Calculated properties

At the HSE06 level, Al-site B neighboring Al-site Sc in wurtzite aluminum nitride (charge +1, spin 1/2, about Cs symmetry, nucleus: N with 4 Al at 1.87 to 1.90 Å, 2.91 Å from the atom with the most spin, mean of 2 alike) shows a ¹⁴N principal hyperfine coupling constant (smallest in magnitude) of 1.06 MHz, an intermediate-magnitude principal value of the ¹⁴N hyperfine tensor of 1.06 MHz, a ¹⁴N hyperfine A-tensor eigenvalue with the largest absolute value of 8.33 MHz and a core-polarization contribution to the ¹⁴N isotropic hyperfine coupling constant of -2.26 MHz.

At the HSE06 ΔSCF on r2SCAN geometries level, the metal atom (of those within 4 Å) whose 1s level changes most at an O vacancy (charge +2) in amorphous oxide of In and Zn in the atomic ratio 1:3 (remark: not checked against measurements; a learned potential made the glass; some sites include a lasting rearrangement of the glass) shows a Zn 2p XPS BE shift variability between sites where the probed atom is Zn (1 SD, n = 31) of 0.29 eV.

At the r²SCAN level, Hf-site Al neighboring O-site N in hafnium oxide [Pca2<sub>1</sub>, No. 29] (charge +3, at a 3-fold site of O, C1 symmetry, atom: the defect's N, with 2 O and 1 Al as neighbours) shows a highest single-atom vibrational wavenumber with all other atoms frozen of 941 cm-1, a second-highest vibrational wavenumber from the single-atom partial Hessian (all other atoms frozen) of 754 cm-1 and an Einstein-oscillator wavenumber ν̃_E for one atom vibrating along its axis of smallest force constant in an otherwise rigid lattice of 419 cm-1.

According to LAK on r2SCAN geometries, an O atom (bonded to 2 In, 1 Ga and 1 Zn; 3.48 Å from the defect) at an O vacancy holding one H (charge -1; as H on metal; the missing O was bonded to 3 In and 1 Zn; nearest metals In at 1.8 Å, In at 2.2 Å, Zn at 2.2 Å, In at 2.3 Å and Zn at 3.7 Å) in amorphous In-Ga-Zn oxide (In:Ga:Zn = 2:1:2) (remark: such values missed their lab check; a learned potential made the glass; it may ionize in a larger cell; metals trap two of the electrons, and in HSE06 such forms are almost never as stable as charge +1) has an oxygen-17 quadrupolar coupling C_Q of -3.50 MHz.

According to rev-vdW-DF2, an ordered monolayer of the alcohol C12H26O (R-OH → RO* + H*, R = dodecyl, H* on a surface anion) on bare tetragonal SrTiO3(001), SrO-ended (3-molecule cell, 4.95 molecules/nm²) has a number of gauche defects in the tails of 0 per cell, an average number of bonds anchoring the adsorbate to the surface of 2 per molecule and an average distance from the adsorbate's O to the surface Sr atoms it is bonded to of 2.54 Å.

At the GGA-PBEsol level, the band of the bend of OH bonded to two Al (the 2nd highest in wavenumber of 3 such; one mode per cell) at the reacting site before the step Ru(dmbd)(CO)3 → Ru(dmbd)(CO)2* + CO (dmbd = 2,3-dimethylbutadiene) on hydroxylated α-Al<sub>2</sub>O<sub>3</sub>(0001) surface with 15.3 bridging OH groups per nm² (cell covering 1.4 square nanometres) (remark: such values missed their lab check in r2SCAN+rVV10; less sure, as it couples to atoms that were held) shows a harmonic vibrational frequency of 783 cm-1.

According to r²SCAN, an O vacancy with added H near the interface of amorphous SiO<sub>2</sub> on β-Ga<sub>2</sub>O<sub>3</sub>(-201) (interface 1, 1.0 Å deep in β-Ga<sub>2</sub>O<sub>3</sub>) (remark: one site in one model; a nearby site is lower; a lower state of another sort isn't counted; the passivant doesn't stay bonded at the defect; its depth differs with its charge; not checked against measurements) has a passivation reaction energy (negative if exothermic) exchanging atoms with H2 molecules (Fermi level at mid-gap of β-Ga2O3) of -1.85 eV.

According to r²SCAN, Ga-site B neighboring a native N interstitial in wurtzite gallium nitride [P6<sub>3</sub>mc, No. 186] (net charge +3 e) has a q<sub>Bader</sub>(N) for one atom 3.3 Å from the defect center of -1.59 e and a q<sub>Bader</sub>(Ga) for one atom 3.4 Å from the defect center of 1.62 e.

According to PBE0-D3(BJ)/SMD//B3LYP-D4 with no outer waters, the aqueous conversion of [Co(C2H7O7P2)(H2O)4]²⁺ (octahedral, singlet, ligand bound by 2 phosphoryl O, protonated at alcohol O and phosphoryl O ×3) to [Co(C2H7O7P2)(H2O)5]²⁺ (octahedral, singlet, ligand bound by 1 phosphoryl O, protonated at alcohol O and phosphoryl O ×3) (balanced by liquid water; ligand, in any protonation state: 1-hydroxyethane-1,1-diphosphonate) (remark: not checked against measurements) has a standard Gibbs free energy change at 25 °C of 8.9 kJ/mol.

According to transition-state theory on rev-vdW-DF2//r2SCAN+rVV10, the etch step *WF5 + *F → WF6(g) (the W is an adatom, and takes F from the terrace) on W(110) at a terrace loading of 0.9 F/nm² (simulation cell with a 1.13 nm² cross-section parallel to the surface) (remark: not checked against measurements; a higher saddle may lie on the way; its electronic state is in doubt; the initial surface has a lower form; the path was followed in a higher electronic state; the products lie above the transition state; the saddle may be that of another motion; this method's largest rise lies between other states) has a log10 of the barrier-crossing rate constant in s⁻¹ at 25 °C of -18.8, a log10 of the barrier-crossing rate constant in s⁻¹ at 250 °C of -5.1 and a log10 of the barrier-crossing rate constant in s⁻¹ at 600 °C of 2.1.

According to r2SCAN+rVV10, the ligand transfer F* + SiHCl(CH3)2 → Cl* + SiHF(CH3)2, which hands Cl to a top Al atom (originally bonded to 5 F) on (11-20) surface of α-AlF<sub>3</sub> (simulation cell with a 1.39 nm² cross-section parallel to the surface) has a zero-point energy correction to the activation barrier, relative to the adsorbed state of -0.01 eV, a zero-point energy correction to the transition-state energy, relative to the separated reactants of 0.03 eV and a ΔZPE of adsorption before reaction of 0.04 eV.

According to r²SCAN, Fe on La's site in hexagonal La2O3 [P-3m1] (net spin 5 μB at charge 0 and 4 μB at charge -1) (remark: such energies were too low in their lab check) has a photon energy of vertical emission on electron capture at charge 0, if radiative of 0.40 eV and a vertical optical ionization energy, electron to the conduction band, initial charge state -1 of 3.15 eV.

According to transition-state theory with Eckart tunneling on ωB97M-V//ωB97X-D3(BJ), the ligand exchange Sb(N(CH<sub>3</sub>)<sub>2</sub>)3 + AlH<sub>3</sub> → SbH(N(CH<sub>3</sub>)<sub>2</sub>)2 + AlH<sub>2</sub>(N(CH<sub>3</sub>)<sub>2</sub>) in the gas phase (remark: not checked against measurements; in ωB97M-V at 300 °C it's limited by collisions, so only an upper bound; overstated, as the saddle lies below the reactants; the pair may be trapped as a complex) has a log10 of the fraction of collisions leading to reaction at 100 °C (high-pressure limit) of 0.0, a log10 of the fraction of collisions leading to reaction at 200 °C (high-pressure limit) of 0.0, a log10 of the fraction of collisions leading to reaction at 300 °C (high-pressure limit) of 0.0 and a log10 of the fraction of collisions leading to reaction at 400 °C (high-pressure limit) of 0.0.

According to binary-encounter-Bethe (BEB) theory on G0W0 levels//ωB97X-D3(BJ), gaseous CoH(CO) (name: carbonylhydridocobalt) (remark: not checked against measurements) has a σ<sub>ion</sub> (total, electron impact, 70 eV) of 7.55 Å², a σ<sub>ion</sub> (total, electron impact, 100 eV) of 7.71 Å², a σ<sub>ion</sub> (total, electron impact, 200 eV) of 6.81 Å², a σ<sub>ion</sub> (total, electron impact, 500 eV) of 4.51 Å² and a σ<sub>ion</sub> (total, electron impact, 1000 eV) of 2.90 Å².

According to r2SCAN+rVV10, Mo(110)-supported Re6 cluster (without surface reaction) (remark: this method missed its lab check) has an energy of the non-flat (heaped or upright) geometry referenced to the flat-lying geometry of 1.08 eV.

According to binary-encounter-Bethe (BEB) theory on G0W0 levels//ωB97X-D3(BJ), gaseous AlF3 (name: aluminium trifluoride) (remark: this method missed its lab check) has a maximum total electron-impact ionization cross section of 5.62 Å².